DFT results

beryllium mercury magnesium sulfide BeHgMgS3 [Imm2]
functional: MACE-MPA-0 (machine-learned potential)
remark: without LO-TO splitting
top zone-centre optical mode: 491 cm^-1

intermetallic PtPdAgGa [P4mm]
functional: HSE
remark: without LO-TO splitting
top zone-centre optical mode: 223 cm^-1